First-principles data

GaN, (Al_Ga–Zn_Ga) defect complex, charge 0, spin 1/2, about C1 symmetry, nucleus: Ga with 4 N at 1.93 to 1.96 Å, 1.95 Å from the atom with the most spin, the 2nd highest in isotropic coupling's size of 3 such by HSE06 (remark: the isotropic part lacks core polarization) => isotropic ⁶⁹Ga hyperfine coupling a -89.8 MHz, axial ⁶⁹Ga hyperfine coupling b (A∥ = a + 2b) 1.49 MHz
β-Ga2O3, vanadium substitutional on Ga, charge 0, spin 1, on the Ga site with 6 O at a mean 2.00 Å, about Cs symmetry, nucleus: Ga with 4 O at 1.83 to 1.86 Å, 3.43 Å from the atom with the most spin, mean of 2 alike by DD-PBE0 on HSE06 geometries (remark: the isotropic part lacks core polarization) => isotropic ⁶⁹Ga hyperfine coupling a 5.92 MHz, axial ⁶⁹Ga hyperfine coupling b (A∥ = a + 2b) 0.61 MHz
GaAs, (Ga_As–Ga_As) defect complex, charge +1, spin 1/2, about Cs symmetry, nucleus: Ga with 4 Ga at 2.56 to 2.91 Å, part of the defect and with the most spin by PBEsol on HSE06 geometries (remark: the ground state is unsure; the isotropic part lacks core polarization) => isotropic ⁶⁹Ga hyperfine coupling a -53.0 MHz, axial ⁶⁹Ga hyperfine coupling b (A∥ = a + 2b) 60.4 MHz
zinc-blende GaP in F-43m, Pt on Ga's site, charge +1, spin 1, about Cs symmetry, nucleus: Ga with 4 P at 2.35 to 2.38 Å, 3.9 Å from the atom with the most spin by HSE06 (remark: the ground state is unsure; the isotropic part lacks core polarization) => isotropic ⁶⁹Ga hyperfine coupling a 30.7 MHz, axial ⁶⁹Ga hyperfine coupling b (A∥ = a + 2b) 3.92 MHz